the aqueous cleavage of the Si-O bond of Si(OH)3-OB(OH)2 (a cluster model of borosilicate glass) by HF with H3PO4, 3 further explicit waters, etchant at 1 mol/L, its parts already together, associative path by ωB97M-V/C-PCM//B3LYP-D4 (remark: this method missed its lab check) => G$_{rel}$ of the product complex (25 °C, reference: infinitely separated reactants) -2.2 kJ/mol
HfO2/SiO2 on Si(001), Si dangling bond (backed by two Si and one O) with added F (charge 0; 0.1 Å into the amorphous SiO2 from the Si/SiO2 interface at the channel's lower face; nearest its centre are F at 0.8 Å, Si at 0.8 Å and O at 2.0 Å) in a stack by PBEsol on HSE06 geometries (remark: atoms' shifts narrowly missed their lab check; one small model of the interface) => defect-induced Si 2p BE shift without final-state effects (one atom 4.3 Å from the defect center, higher signed value of the 2 site types there) 0.03 eV, defect-induced O 1s core-level binding-energy shift without final-state effects, for an individual atom 4.4 Å from the defect centre 0.03 eV, defect-induced Si 2p core-level binding-energy shift without final-state effects, for an individual atom 4.4 Å from the defect centre 0.03 eV, defect-induced O 1s core-level binding-energy shift without final-state effects, for an individual atom 4.6 Å from the defect centre -0.05 eV
gallium(III) arsenide (space group F-43m), V_As at the Ga core of the full 60° dislocation, Burgers vector 1/2⟨110⟩, line along ⟨110⟩, glide plane (111), core structure: glide set, with a 5/7 ring and a single period, one defect per 16.0 Å of line by dielectric-dependent r2SCAN hybrid on r2SCAN geometries (remark: the same calculation in r2SCAN missed its lab check in Si; includes the potential of a charged line, which depends on the cell) => binding energy to the dislocation (positive = attractive) for a mid-gap Fermi level, charge state -1 at the core and +1 in the bulk 2.04 eV
Mg_3 on H-terminated Si(100)-(2×1), one H per dimer atom, most stable structure located, not reacted with the substrate by PBEsol (remark: the same calculation in r2SCAN+rVV10 missed its lab check; the intact adatom is only metastable) => −E$_{form}$ per atom of the adsorbed cluster, relative to isolated adatoms (positive = stable) 0.23 eV, dissociation energy for loss of one atom as an isolated adatom 0.37 eV
Ni2Al3 (space group P-3m1), interstitial Br, Br takes a site of Ni and pushes that atom out, under 1 bar of Br2, if no compound forms by r2SCAN+rVV10 on rescaled r2SCAN geometries (remark: not checked against measurements; the lowest interstitial has a host atom off its site, which may take a high barrier to reach) => log10 of the bromine solubility (atoms per host atom) at 100 °C -47.5, log10 of the bromine solubility (atoms per host atom) at 400 °C -28.2, log10 of the bromine solubility (atoms per host atom) at 800 °C -19.2
monoclinic zirconium oxide (space group P2$_1$/c), (F$_\text{O}$–F$_\text{O}$) defect complex, charge +1, spin 1/2, on the O site with 3 Zr at a mean 2.09 Å and the O site with 3 Zr at a mean 2.09 Å, about C1 symmetry, nucleus: Zr with 5 O at 2.11 to 2.20 Å and 2 F at 2.21 Å, with the most spin by DD-PBE0 on HSE06 geometries (remark: hardly checked against measurements for such a metal; much of the isotropic part may be the PAW potential's error; the isotropic part is numerically unsure by about 3 MHz; the orbital term is left out, and may be large; the isotropic part lacks core polarization) => isotropic hyperfine parameter a for zirconium-91 94.5 MHz
adsorbate-free Rh(111), band of the wag of CH2 bonded to C and two Rh (one mode per cell) at the reacting site before the step Et* + H* → C2H6 (earlier: C2H6 dissociates at a bond to H), cell covering 1.0 square nanometres by r2SCAN+rVV10 => fraction of the band's vibrational character from the assigned motion 68 %
a shorted capacitor of polar (Pca21) HfO2 (001) between Ti-ended TiN(111) electrodes, 8 cation planes thick, rock-salt TiN strained to fit the film, abrupt single-domain model, polarization counted from cubic fluorite, with 1/2 F added for each outermost cation at its top interface, polarized away from the top interface, planes counted from the interface that the polarization points away from by r2SCAN+rVV10 (remark: not checked against measurements) => average cation Bader charge in cation layer 1 2.41 e, average cation Bader charge in cation layer 2 2.66 e, average cation Bader charge in cation layer 3 2.66 e, average cation Bader charge in cation layer 4 2.66 e, average cation Bader charge in cation layer 5 2.66 e, average cation Bader charge in cation layer 6 2.65 e
AlN(0001) surface with three F atoms per four surface Al atoms, Cl atom (bonded to Si, and to Al of the surface; Cl-Si 2.34 Å, Cl-surface Al 2.33 Å; one of 2 alike) of intact adsorbed SiCl4, coverage 1.00 × 10¹⁴ cm⁻² by PBEsol ΔSCF on r2SCAN+rVV10 geometries (remark: its lab check passed, but had no case like this; the slab has an unscreened polarization field; the slab's own field lowers the top's lines by roughly 0.55 eV against the substrate's; at best metastable, as a reacted form is lower; a bond of the surface opens) => Cl 2p3/2 core ionization energy (relative to the vacuum level of the surface with no adsorbate, calibrated using one experimental peak) 206.01 eV
hydroxylated α-Al$_2$O$_3$(0001) with 5.1 terminal and 5.1 bridging OH per nm², reaction O-H* + ZrCl4 → O-ZrCl3* + HCl (first ligand exchange), calculated in a cell of 1.37 square nanometers by rev-vdW-DF2//r2SCAN+rVV10 (remark: r2SCAN+rVV10 missed its lab check on barriers; other bonds change too) => energy barrier relative to the adsorbed reactants 1.10 eV, overall energy barrier including desorption (largest rise from any state to a subsequent one) 1.19 eV
the aqueous oxidation of the Si-Si bond of Si(BH3⁻)(SiH3)(OH)-SiH3 (a cluster model of silicon with boron) by H2O2, 3 further explicit waters, etchant at 1 mol/L, an alternative to the lowest path found, multistep oxidation by r2SCAN-D4/SMD//B3LYP-D4 (remark: this method missed its lab check) => ΔG‡(25 °C, largest rise from reactants or any earlier minimum) 119.2 kJ/mol
non-crystalline Ga-Zn oxide of metal composition Ga:Zn = 5:1, O atom (bonded to 2 Ga and 1 Zn at 1.80 to 1.97 Å), undefected host, quenched structure no. 7 by HSE06 on r2SCAN geometries (remark: such values missed their lab check; a learned potential made the glass) => ¹⁷O C_Q 5.11 MHz
cubic yttrium(III) oxide, (Ca$_\text{Y}$–N$_\text{O}$) defect complex, minimum-energy configuration at every charge state by DD-r2SCAN (remark: the supercell may bias an open shell's anisotropy; not checked against measurements) => (dE_f/dε_∥)_min over orientations, (001) biaxial strain, tension positive, q = +1, E$_F$ = E$_{VBM}$ -103 meV/%, largest (most positive) strain derivative of the formation energy among defect orientations, (001) biaxial tension, charge state +1, Fermi level at the valence band maximum 76 meV/%, minimum ∂E$_{form}$/∂ε over orientations, uniaxial tension along [110] with lateral relaxation, charge state +1, Fermi level at E$_v$ -50 meV/%, max. dE_f/dε over orientations (uniaxial stress ∥ [110], tensile ε > 0, q = +1, E$_F$ = E$_{VBM}$) 75 meV/%
adsorbate-free Cu(111), Br atom (in BrGa; bonded to Ga) of reacted GaBr3 (split into BrGa (on Cu) and 2 × Br (on Cu)), coverage 1.14 × 10¹⁴ cm⁻² by RPBE ΔSCF on r2SCAN+rVV10 geometries (remark: its lab check passed, but had no case like this; other products may be lower; a charge-transfer final state, so the main line may lie higher) => Br 3d5/2 BE (vs. E$_F$, one-point calibration to experiment) 68.98 eV
Ta(110)-supported Nb5 cluster, most stable structure that is 3D or stands on the surface by r2SCAN+rVV10 => minimum Nb-Nb interatomic distance in the cluster 2.51 angstrom, shortest bond length to surface Ta 2.51 angstrom, Bader net charge on the supported cluster (positive = electron-deficient) -0.06 e, net spin magnetization of the cluster by Hirshfeld partitioning 0.0 μB, E$_{adh}$, frozen free-cluster reference (positive = bound) 18.10 eV
CH$_3$CH$_2$OH* → CH$_2$CH$_2$OH* + H* on Ir(111) precovered with 2.9 PF$_3$/nm², 1.03 nm² of surface per periodic cell by RPBE//rev-vdW-DF2 (remark: any barrier to entering the layer is left out) => apparent activation energy relative to the gas-phase reactant 1.04 eV
Au at the coincidence interface of Cu(111) with Si-terminated 3C-SiC(111), substituting on the most open Cu site, one solute atom per 0.72 nm², matched at 13:9 surface cells, rotated by 13.9°, SiC strained by -1.4% and -1.4% by r2SCAN (remark: not checked against measurements; an idealized interface, with no sites tried inside the SiC) => solute segregation energy, referenced to a substitutional site in bulk Cu (negative values favour segregation) -0.10 eV
gaseous BCl2(dmp), name: dichloro(3-dimethylaminopropyl)borane by binary-encounter-Bethe (BEB) theory on G0W0 levels//ωB97X-D3(BJ) (remark: not checked against measurements) => position of the maximum in the electron ionisation cross-section 72 eV
HfZrO4 (space group Cmmm), interstitial Mn by r2SCAN => Mn–O nearest-neighbour bond length for charge +4 1.85 angstrom, Mn–O nearest-neighbour bond length for charge +1 1.98 angstrom, Mn–O nearest-neighbour bond length for charge -3 2.00 angstrom
TiN(100) (bare), band of the umbrella of CH3 bonded to Si (3 modes per cell) at the reacting site after the step SiMe3Cl → SiMe3* + Cl*, cell covering 1.2 square nanometres by r2SCAN+rVV10 (remark: not checked against measurements; the product may have lower forms) => out-of-plane IR intensity per cell 14 km/mol
aqueous equilibrium [Ce(H2O)8]³⁺ + CH3O3S⁻ ⇌ [Ce(CH3O3S)(H2O)8]²⁺, ligand, in any protonation state: methanesulfonate by ωB97M-V/C-PCM//B3LYP-D4 with no outer waters (remark: the same calculation in ωB97M-V/SMD missed its lab check) => log10 of the complex formation constant at 25 °C 10.1
Zn4SeS3 (space group P-43m), Si on S's site, an ordered alloy by r2SCAN (remark: the spin is unsure) => local magnetic moment on the Si atom in charge state -1, within its PAW sphere 0.19 μB
carbon (space group Fd-3m), (Al$_\text{C}$–Mg$_\text{C}$) defect complex, charge +1, spin 1, about C3v symmetry, nucleus: Al with 9 C at 1.78 to 2.11 Å and 1 Mg at 2.12 Å, part of the defect, 3.63 Å from the atom with the most spin by PBEsol on HSE06 geometries => ²⁷Al nuclear quadrupole coupling constant (NQCC) 10.8 MHz, Voronoi spin population of the atom 0.004 electrons
amorphous In-Ga-Zn-O (In:Ga:Zn = 1:3:6), Ga atom (bonded to 4 O; 3.95 Å from the defect) at interstitial H (charge -1; as H on metal; nearest metals Zn at 1.7 Å, Ga at 1.9 Å, Zn at 2.1 Å, Ga at 2.4 Å and Zn at 2.9 Å) by HSE06 on r2SCAN geometries (remark: such values missed their lab check; a learned potential made the glass; usually not the lowest form at this charge) => ⁷¹Ga QCC (C_Q) 17.3 MHz
non-crystalline In-Zn oxide of metal composition In:Zn = 2:1, O atom (bonded to 3 In; 2.89 Å from the defect) at an O vacancy (charge 0; the missing O was bonded to 3 In; nearest metals In at 1.3 Å, In at 1.7 Å, In at 3.4 Å, Zn at 3.5 Å and In at 3.5 Å) by r2SCAN (remark: such values missed their lab check; a learned potential made the glass; the structure isn't a minimum in HSE06; it may ionize in a larger cell; includes a lasting rearrangement of the glass) => ¹⁷O C_Q 3.95 MHz, η$_Q$ 0.64
the gas-phase dissociation Ge(dmae)2⁻ (rearranged) → Ge(dmae) + dmae⁻, dmae: 2-dimethylaminoethoxo by ωB97M-V//ωB97X-D3(BJ) (remark: not checked against measurements; the ion is at best metastable) => D(0 K) 1.79 eV
pristine C54 TiSi$_2$(001), surface Ti atom (bonded to 8 Si, and to S of the adsorbate; level with the adsorbate-free surface's top heavy atom) beside reacted SO2 (split into 2 × O (on Si and Ti) and S (on Si and Ti)), coverage 0.64 × 10¹⁴ cm⁻² by PBEsol ΔSCF on r2SCAN+rVV10 geometries (remark: its lab check passed, but had no case like this; the thin slab distorts; the surface is metastable, as it has a lower form; its calibration, in a metal, may not carry over; other products may be lower) => Ti 2p3/2 BE (vs. E$_F$, one-point calibration to experiment) 453.92 eV
initially bare Pd(111), after adsorbing 1.3 O per nm², removal of one surface atom as Pd(g), 0.79 nm² cell by r2SCAN+rVV10 (remark: not checked against measurements; an upper bound; its electronic state is in doubt; r2SCAN+rVV10's magnetism here may be an artefact) => energy cost of removal at the easiest site found, with any ligands abstracted from the surface 5.73 eV
β-PbF$_2$(111) slab, reaction Pb* + 2 F* + 2 HCl(g) → Pb vacancy + PbCl2(g) + 2 HF(g) at a top Pb atom (originally bonded to 7 F), simulation cell with a 1.35 nm² cross-section parallel to the surface by RPBE//r2SCAN+rVV10 (remark: r2SCAN+rVV10 missed its lab check on which materials etch; may include a rearrangement of the surface; the vacancy's form may be peculiar to r2SCAN+rVV10) => energy change of the overall reaction per etched atom 2.18 eV
bare W(110), band of the antisymmetric C-H stretch of CH3 bonded to C (the higher in wavenumber of 2 such; 2 modes per cell) at the reacting site after the step Ru(dmbd)(CO)3 → Ru(dmbd)(CO)2* + CO* (dmbd = 2,3-dimethylbutadiene), 1.1 nm² cell by rev-vdW-DF2 (remark: not checked against measurements; the product may have lower forms) => out-of-plane IR intensity per cell 0.7 km/mol
reaction Ru(C6H6)(chd)* → Ru(cyclo[CH2CHCHCHCHCH])(C6H6)* + H* on Al-terminated RuAl(100) precovered with 4.3 C2H5 per nm², 1.61 nm² cell, chd: 1,3-cyclohexadiene by harmonic transition-state theory on RPBE//rev-vdW-DF2 (remark: may be too fast, as any rise to the separated fragments isn't counted) => decadic logarithm of the reactive sticking coefficient at 300 °C in the absence of blocking by the layer -27.5
interstitial H near the interface of SiO$_2$ on Si$_{0.5}$Ge$_{0.5}$(001) strained to Si, 5.4 Å into the amorphous SiO2 from interface 1, bonded to 1 O at charge +1, bonded to 1 Si at charge -1, Fermi level at the VBM of Si0.5Ge0.5, against H2 molecules by HSE06 (remark: one site in one model; not checked against measurements) => defect formation energy E$_f$ for q = 0 2.29 eV